Simulation summary

According to transition-state theory on optB88-vdW//r²SCAN+rVV10, the reaction O-[C5H15N2Si]* + Ru(EtCp)2 → O-Ru(EtCp)* + [C5H15N2Si]EtCp (Ru(EtCp)2 = bis(ethylcyclopentadienyl)ruthenium) at a full inhibitor layer of tris(dimethylamino)(methyl)silane (bound by SiMe(NMe2)3 + H* → SiC5H15N2* + C2H7N; 1.4 per nm²), less one molecule per cell, on a-SiO2 slab with 4.1 surface OH per nm² (at a gas pressure of 10 Pa, in a 1.45 nm² simulation cell) (remark: not checked against measurements; from a constrained structure, not a true saddle; one patch of a glass that a learned potential made; the slab has a lower form; with estimated vibrations) has a log10 of the first-order rate constant for reaction of the adsorbed species, in s⁻¹, at 250 °C of -36.4. According to transition-state theory on optB88-vdW//r²SCAN+rVV10, the reaction [C6H5S]* + HfCp(NMe2)3 → NMe2* + [C6H5S]Hf(C5H5)(NMe2)2 (HfCp(NMe2)3 = (cyclopentadienyl)tris(dimethylamido)hafnium) at a full inhibitor layer of benzenethiol (bound by PhSH + NH2* → C6H5S* + NH3; 3.4 per nm²), less one molecule per cell, on NH2/NH-terminated amorphous Si3N4 (4.3 NH2/nm², 4.3 NH/nm²) (at a gas pressure of 10 Pa, in a 1.16 nm² simulation cell) (remark: not checked against measurements; from a constrained structure, not a true saddle; its edge-sharing tetrahedra may be unusually reactive; one patch of a glass that a learned potential made; the slab has a lower form; with estimated vibrations) has a log10 of the first-order rate constant for reaction of the adsorbed species, in s⁻¹, at 250 °C of -30.4.